* chalcopyrite lithium indium diselenide: G0W0@HSE06 least direct gap by G0W0 from HSE06 3.29 eV, excess of the least direct gap over the band gap by G0W0 from HSE06 0.00 eV; vs observed: LiInSe2 (Pna21): band gap 2.83 eV (298 K)
* LaZrTa3O11 (P6322), start: HSE06: G0W0@HSE06 least direct gap by G0W0 from HSE06 6.13 eV, excess of the least direct gap over the band gap by G0W0 from HSE06 0.08 eV
* wolframite-type magnesium tungstate (#13): G0W0@HSE06 least direct gap by G0W0 from HSE06 5.78 eV, excess of the least direct gap over the band gap by G0W0 from HSE06 0.05 eV; vs observed: band gap 4.06 eV (wolframite, direct, optical absorption)
* monoclinic gallium oxide: G0W0@HSE06 least direct gap by G0W0 from HSE06 5.44 eV, excess of the least direct gap over the band gap by G0W0 from HSE06 0.03 eV; vs observed: smallest direct gap 4.9 eV (β, ARPES)
* cesium barium aluminum fluoride CsBa2Al2F11 (#139): G0W0@HSE06 least direct gap by G0W0 from HSE06 12.44 eV, excess of the least direct gap over the band gap by G0W0 from HSE06 0.11 eV
* Mg2ZnSe2S (#36): G0W0@HSE06 least direct gap by G0W0 from HSE06 4.47 eV, excess of the least direct gap over the band gap by G0W0 from HSE06 0.00 eV
* rock-salt BaO (Fm-3m): G0W0@HSE06 least direct gap by G0W0 from HSE06 4.30 eV, excess of the least direct gap over the band gap by G0W0 from HSE06 0.00 eV; vs observed: smallest direct gap 3.98 eV (NaCl type, single crystal, 2 K, direct gap at X point)
* rubidium silver bromide RbAg2Br3 (#63): G0W0@HSE06 least direct gap by G0W0 from HSE06 4.31 eV, excess of the least direct gap over the band gap by G0W0 from HSE06 0.00 eV
* barium zinc selenide Ba2ZnSe3 (#62): G0W0@HSE06 least direct gap by G0W0 from HSE06 3.40 eV, excess of the least direct gap over the band gap by G0W0 from HSE06 0.00 eV
* Ba4InSbO8 (#65): G0W0@HSE06 least direct gap by G0W0 from HSE06 5.17 eV, excess of the least direct gap over the band gap by G0W0 from HSE06 0.14 eV
* InSbS3 (#11): G0W0@HSE06 least direct gap by G0W0 from HSE06 2.02 eV, excess of the least direct gap over the band gap by G0W0 from HSE06 0.48 eV
* Mg2TeSe (#160): G0W0@HSE06 least direct gap by G0W0 from HSE06 3.60 eV, excess of the least direct gap over the band gap by G0W0 from HSE06 0.00 eV